First-principles data

MgHg3S4 (R3m, rhombohedral), +1.6% biaxial strain in the (0001) plane / GGA-PBEsol / strain energy per atom 3.830 meV per atom / mean in-plane stress (negative in compression) 1.560 GPa
PdSe2Br6 (P-1, triclinic) / optB88-vdW / G_VRH 5.39 GPa / polycrystalline Young's modulus (Hill) 14.53 GPa / ν_VRH 0.348
Cs2SeCl2Br4 (I4/mmm) / GGA-PBEsol / volume per atom 33 Å3/atom
UBiTe (P4/nmm, tetragonal), +3% biaxial strain in the (001) plane / GGA-PBEsol / unit-cell parameter a 4.474 Å / unit cell dimension c 8.798 Å / volumetric mass density 10.84 g cm⁻³ / ⟨dNN⟩ 3.126 Å / shortest Te–neighbor distance in the first coordination shell 3.107 Å / first-shell Te bond distance (max.) 3.229 Å [lab value: unstrained UBiTe (ZrSiS type, P4/nmm): a = 4.434, c = 9.157 Å]